r²SCAN+rVV10 gives a Cl atom (bonded to Si; one of 3 alike) of intact adsorbed SiCl4 on (2×2)-O_fcc/Ir(111) at θ_O = 0.25 (0.98 nm⁻² coverage) (remark: at best metastable, as a reacted form is lower) a r(Cl-Si) of 2.01 Å and a height h above the top non-H atom of the adsorbate-free slab of 2.6 Å.
PW6B95-D3(BJ)//ωB97X-D3(BJ) predicts that the product complex of the gas-phase reaction HfCpCl3 + Si(OCH3)(OSiH3)3 → Hf(OSi(OSiH3)3)Cl3 + cyclo[CH(CH3)CHCHCHCH] (singlet; second reactant: a molecular model of a methoxy group; surface modeled: silica) (remark: not checked against measurements) has an enthalpy relative to the separated reactants at 298 K of -86.2 kJ/mol.
transition-state theory with Eckart tunneling on r²SCAN-D4//ωB97X-D3(BJ) predicts that the gas-phase protolysis Ru(EtCp)(dmpd) + HCl → Ru(dmpd)Cl + EtCpH (EtCpH: 1-ethylcyclopentadiene, dmpd: 2,4-dimethylpentadienyl) (remark: the same calculation in ωB97M-V missed its lab check on rates) has a decadic logarithm of the reaction rate constant in cm³ per molecule per second at 100 °C in the high-pressure limit of -26.5, a decadic logarithm of the reaction rate constant in cm³ per molecule per second at 200 °C in the high-pressure limit of -23.8, a decadic logarithm of the reaction rate constant in cm³ per molecule per second at 300 °C in the high-pressure limit of -22.0 and a decadic logarithm of the reaction rate constant in cm³ per molecule per second at 400 °C in the high-pressure limit of -20.8.
r²SCAN+rVV10 predicts that polar orthorhombic (Pca21) ZrO2 with Er on 6.25% of the cation sites and compensating vacancies on 1.56% of the O sites ((111) film at -2% biaxial strain, one quasi-random Zr30Er2O63 cell, single domain, axis 1 the long one and 3 along the polarization as counted from fluorite) (remark: not checked against measurements) has an elastic tensor component C<sub>44</sub> of 83 GPa, an elastic tensor component C<sub>55</sub> of 84 GPa and an elastic tensor component C<sub>66</sub> of 119 GPa.
ωB97X-D3(BJ) gives gaseous Hf(MeCp)2 (name: bis(methylcyclopentadienyl)hafnium) (remark: a ground state's spin is unsure) a stockholder (Hirshfeld) charge on Hf of 0.24 e, a Hirshfeld charge on each methylcyclopentadienyl ligand of -0.12 e, a Hirshfeld spin density on Hf of 1.50 and a Hirshfeld spin population on each methylcyclopentadienyl ligand of 0.25.
ωB97M-V//ωB97X-D3(BJ) predicts that gaseous WOCl3 (name: trichlorooxotungsten) has a cation energy change on optimisation from the neutral molecule's geometry of -0.46 eV and an E(anion, optimized) − E(anion, neutral geometry) of -0.43 eV.
r²SCAN-D4//ωB97X-D3(BJ) predicts that the ionizing electron–NiPr<sub>2</sub> collision producing CH<sub>3</sub>CHNCH(CH<sub>3</sub>)<sub>2</sub> + CH<sub>3</sub>⁺ + 2e in the gas phase (parent molecule: diisopropylaminyl radical) (remark: not checked against measurements) has an E<sub>th</sub> (thermochemical, 0 K) of 10.94 eV.
DD-PBE0 predicts that oxygen vacancy in amorphous In<sub>2</sub>O<sub>3</sub> (S6 (180-atom structural model)) (remark: a learned potential made the glass; not checked against measurements; the highest saddle's energy is only estimated; corrected for the glass's own relaxation) has an effective long-range hopping barrier with the deepest site as energy zero, charge +2 of 1.13 eV.
PBE0-D3(BJ) gives the gas-phase reaction Ti(NMe2)3(OEt) → Ti(NMe2)3 + OEt a r(Ti-O), leaving ligand, reactant geometry of 1.810 Å, a Wiberg-Mayer bond order to the leaving group (total) of 0.90, an inverse compliance constant of the breaking bond of 307 N/m, a q<sub>Bader</sub>(LG), reactant (LG = leaving group) of -0.63 e and a D<sub>e</sub> to unrelaxed fragments of 471 kJ/mol.
r²SCAN on r²SCAN+rVV10 geometries gives a surface O atom (bonded to Si, and to O of the adsorbate; 1.8 Å below the adsorbate-free surface's top heavy atom) beside adsorbed atomic O on (0001) surface of α-quartz (SiO<sub>2</sub>) with 9.7 geminal silanol groups per nm² (0.70 nm⁻² coverage) (remark: at best metastable, as a reacted form is lower; a bond of the surface opens) a Bader charge on O in the ground state of -0.83 e.
LAK predicts that L10 PtZn [P4/mmm] (remark: not checked against measurements) has a combined area of the spin-up and spin-down Fermi surfaces of 28.7 Å⁻², a v<sub>F</sub> (Fermi-surface average) of 12.9 ×10⁵ m/s and a Fermi-level DOS per atom of 0.206 states/(eV atom).
HSE06 on r²SCAN geometries gives a Zn atom (bonded to 4 O; 3.82 Å from the defect) at an O vacancy (charge 0; the missing O was bonded to 1 In and 3 Zn; nearest metals Zn at 1.6 Å, Zn at 1.8 Å, In at 1.9 Å, Zn at 3.1 Å and Zn at 3.2 Å) in amorphous In-Zn oxide (In:Zn = 1:3) (remark: such values missed their lab check; a learned potential made the glass; it may ionize in a larger cell) a ⁶⁷Zn quadrupolar coupling constant C_Q of -17.5 MHz.
HSE06 gives interstitial O in amorphous In-Ga oxide (In:Ga = 1:5) (mean over sites, Fermi level at the conduction band minimum, against ½O2) (remark: a learned potential made the glass; not checked against measurements, and a related check on crystals missed) a formation energy of the defect in the 0 charge state of 1.06 eV and a formation energy of the defect in the -2 charge state of -1.65 eV.
harmonic transition-state theory on optB88-vdW//rev-vdW-DF2 predicts that the reaction CH2CC* → CHCC* + H* on Mo(321) (remark: the same calculation in rev-vdW-DF2 missed its lab check on barriers) has a lg(k<sub>fwd</sub>/s⁻¹) at 200 °C of 8.1, a lg(k<sub>fwd</sub>/s⁻¹) at 300 °C of 8.9, a lg(k<sub>fwd</sub>/s⁻¹) at 400 °C of 9.5 and a log10 of the reverse rate constant in s⁻¹ at 300 °C, per site at unit coverages of 3.5.
r²SCAN+rVV10 predicts that Pca2₁ HfO<sub>2</sub> (epitaxial constraint: polar phase (111), biaxial strain -2%, orientation chosen by lowest energy for this phase) (remark: not checked against measurements) has a shortest pseudocubic lattice parameter of 4.982 Å, an intermediate-length cell edge in the pseudocubic setting of 5.011 Å and a longest cell edge in the pseudocubic setting of 5.183 Å.
RPBE on r²SCAN+rVV10 geometries predicts that one Co atom on free-standing pristine monolayer h-BN, at 2% biaxial tension (remark: the same calculation in r2SCAN+rVV10 missed its lab check) has an adsorption energy at the most stable site, relative to the isolated atom (positive = bound) of 0.08 eV and an energy of the transition state for crossing the sheet, with the free atom as zero of 4.74 eV.
transition-state theory on optB88-vdW//r²SCAN+rVV10 gives the reaction Ru(PhEt)(Et-chd) → Ru(PhEt)* + Et-chd (Ru(PhEt)(Et-chd) = (1-ethyl-1,4-cyclohexadiene)(ethylbenzene)ruthenium) on m-ZrO<sub>2</sub>(-111) hydroxylated with 4.5 bridging OH nm⁻² (supercell area 1.33 nm², p<sub>gas</sub> = 10 Pa) (remark: not checked against measurements; a structure isn't fully relaxed; with estimated vibrations) an Arrhenius-form activation energy for release of the gaseous product from the surface at 250 °C of 0.66 eV and a log10 k<sub>des</sub> (k<sub>des</sub> in s⁻¹) for the gaseous product at 250 °C of 8.4.
r2SCAN gives an O atom (bonded to 3 In and 1 Zn; 2.66 Å from the defect) at interstitial H (charge -1; as H on metal; nearest metals Zn at 1.7 Å, In at 1.7 Å, Zn at 2.5 Å, In at 3.1 Å and In at 3.3 Å) in amorphous In-Ga-Zn-O (In:Ga:Zn = 5:1:3) (remark: not checked against measurements; a learned potential made the glass; usually not the lowest form at this charge; without the cell's charged background, about 0.2 eV higher per unit of positive charge; with the core hole its sign may differ) an initial-state contribution to the O 1s binding energy shift from the average over O atoms in the defect-free film of 0.06 eV and an initial-state ΔBE(O 1s) vs. the same atom without the defect of -0.11 eV.
HISS gives N on O's site next to a vacancy of O in InGaZnO4 [P2/m] (with its cations ordered, on the O site with 2 Ga + 2 Zn neighbours at a mean 2.03 Å and the O site with 3 In + 1 Zn neighbours at a mean 2.12 Å, net spin 0 μB at charge +3 and 1 μB at charge +2) (remark: one charge is never the lowest (negative U); a lower electronic state was found; the pair isn't bound at some charges; from an extrapolated curve; such values missed their lab check) a Franck–Condon relaxation energy in charge state +2 after a vertical transition from charge state +3 of 6.25 eV.
r²SCAN molecular dynamics gives one impact of a neutral 8 eV He atom on bare (100) face of W (normal incidence, impact parameters 1.63 Å to top-layer W and 1.06 Å to W at depth 1.5 Å, slab at 0 K, depth measured from the topmost host atom, positive inward) (remark: one trajectory, not a mean) a ΔE<sub>pot</sub> at 101.4 fs of 0.67 eV.
r2SCAN gives a vacant O site complexed with a substitutional Sb impurity at the Sn site (Va<sub>O</sub>–Sb<sub>Sn</sub>) in tetragonal rutile stannic oxide (charge state +1) (remark: such values missed their lab check) an initial-state chemical shift of the O 1s binding energy with respect to the defect-free host, averaged over 2 atoms located 3.7 Å from the center of the defect of 0.62 eV and an initial-state O 1s core-level shift ΔE<sub>B</sub> with respect to the perfect crystal for the atom at 4.0 Å from the defect centre of 0.39 eV.
LDA gives monoclinic HfO<sub>2</sub> (P21/c) alloyed with Sn at 18.8% of the metal sites (stress-free, Hf<sub>26</sub>Sn<sub>6</sub>O<sub>64</sub> SQS supercell, one configuration) (remark: not checked against measurements) a mean high-frequency relative permittivity of 4.97.
rev-vdW-DF2 gives NH<sub>2</sub>* + O* → NH* + OH* on Pt(111) (remark: this method missed its lab check) a transition-state energy relative to the separately adsorbed reactants of 0.97 eV.
transition-state theory on ωB97M-V//PBE0-D3(BJ) with Lindemann falloff gives the gas-phase reaction SiH3OCH(CH3)2 → CH3CHCH2 + SiH3OH (remark: this method missed its lab check on main-group rates) a log10 of the pressure-dependent rate constant in s⁻¹ at 300 °C and 100 Pa of N<sub>2</sub> of -9.3.